Q: What does r2SCAN give for Sc3MgAl2 (No. 123)?
A: The ρ × λ (worst axis) is 28.8 ×10⁻¹⁶ Ω m².

Task: estimate the r2SCAN result for YPdPtAl (No. 187).
Answer: ρ × λ (worst axis) 20.6 ×10⁻¹⁶ Ω m²

Task: estimate the r2SCAN result for CrCo2Zn2 (I4/mmm).
Answer: ρ × λ (worst axis) 104 ×10⁻¹⁶ Ω m²

Q: What does r2SCAN+rVV10 give for Ba2RuAuN (No. 123)?
A: The ρ × λ (worst axis) is 40.5 ×10⁻¹⁶ Ω m².

Task: estimate the r2SCAN result for YRh4In6 (I-42m).
Answer: ρ × λ (worst axis) 32.4 ×10⁻¹⁶ Ω m²

Task: estimate the r2SCAN+rVV10 result for La4ScSb5 (I4/mmm).
Answer: ρ × λ (worst axis) 157 ×10⁻¹⁶ Ω m²

Q: What does r2SCAN give for Y4CuIn (No. 15)?
A: The ρ × λ (worst axis) is 44.4 ×10⁻¹⁶ Ω m² and the spin polarisation of the current is 8 %.

Q: What does r2SCAN give for Sr2AuZn (No. 11)?
A: The ρ × λ (worst axis) is 32.6 ×10⁻¹⁶ Ω m².

Q: What does r2SCAN give for CaPt2Si3 (C2/m)?
A: The ρ × λ (worst axis) is 108 ×10⁻¹⁶ Ω m².

Q: What does r2SCAN give for Ca2Pd2Al (No. 43)?
A: The ρ × λ (worst axis) is 45.3 ×10⁻¹⁶ Ω m².

Q: What does r2SCAN give for LaVN2 (No. 5)?
A: The ρ × λ (worst axis) is 138 ×10⁻¹⁶ Ω m².

Task: estimate the r2SCAN result for RhPt9In2 (No. 123).
Answer: ρ × λ (worst axis) 14.2 ×10⁻¹⁶ Ω m² and spin polarisation of the current 6 %

Task: estimate the r2SCAN result for SrCaSn6 (P-6m2).
Answer: ρ × λ (worst axis) 25.9 ×10⁻¹⁶ Ω m²

Q: What does r2SCAN give for ordered Mg0.5Zn0.5Al (No. 119)?
A: The ρ × λ (worst axis) is 7.42 ×10⁻¹⁶ Ω m².

Task: estimate the r2SCAN result for AuZn3 (P63/mmc).
Answer: ρ × λ (worst axis) 20.1 ×10⁻¹⁶ Ω m²

Q: What does r2SCAN give for Sc6CrGa2 (No. 189)?
A: The ρ × λ (worst axis) is 65.3 ×10⁻¹⁶ Ω m² and the spin polarisation of the current is -3 %.

Q: What does r2SCAN give for SrMgPdCu (No. 160)?
A: The ρ × λ (worst axis) is 21.6 ×10⁻¹⁶ Ω m².

Task: estimate the r2SCAN result for MgZrInGa (No. 47).
Answer: ρ × λ (worst axis) 17.8 ×10⁻¹⁶ Ω m²

Q: What does r2SCAN give for VCrB (No. 63)?
A: The ρ × λ (worst axis) is 60.6 ×10⁻¹⁶ Ω m².

Q: What does r2SCAN give for MgNbNi2 (No. 123)?
A: The ρ × λ (worst axis) is 16.4 ×10⁻¹⁶ Ω m².

Q: What does r2SCAN give for Zr3InN (C2/m)?
A: The ρ × λ (worst axis) is 43.0 ×10⁻¹⁶ Ω m².

Q: What does r2SCAN give for NiCu3 (C2/m)?
A: The ρ × λ (worst axis) is 8.75 ×10⁻¹⁶ Ω m².

Q: What does r2SCAN give for Ba2Ir2Ga (No. 15)?
A: The ρ × λ (worst axis) is 43.0 ×10⁻¹⁶ Ω m².

Q: What does r2SCAN give for Ba3InSn8 (P3m1)?
A: The ρ × λ (worst axis) is 55.3 ×10⁻¹⁶ Ω m².

Q: What does r2SCAN give for Pd8InSb2 (Cm)?
A: The ρ × λ (worst axis) is 22.4 ×10⁻¹⁶ Ω m².

Q: What does r2SCAN give for TiFe2Pt (No. 123)?
A: The ρ × λ (worst axis) is 13.1 ×10⁻¹⁶ Ω m² and the spin polarisation of the current is -47 %.

Task: estimate the r2SCAN result for Ca3Pd5Ga2 (No. 127).
Answer: ρ × λ (worst axis) 34.9 ×10⁻¹⁶ Ω m²

Task: estimate the r2SCAN result for ZnGe2P (Pmm2).
Answer: ρ × λ (worst axis) 68.7 ×10⁻¹⁶ Ω m²

Task: estimate the r2SCAN result for Sr2InSn5 (No. 71).
Answer: ρ × λ (worst axis) 13.9 ×10⁻¹⁶ Ω m²

Q: What does r2SCAN give for MgPd4Ga2Al (No. 166)?
A: The ρ × λ (worst axis) is 13.9 ×10⁻¹⁶ Ω m².

Task: estimate the r2SCAN+rVV10 result for Ba2MgPt3Sb4 (No. 115).
Answer: ρ × λ (worst axis) 58.4 ×10⁻¹⁶ Ω m²

Task: estimate the r2SCAN result for BaIrAgGa2 (No. 123).
Answer: ρ × λ (worst axis) 51.6 ×10⁻¹⁶ Ω m²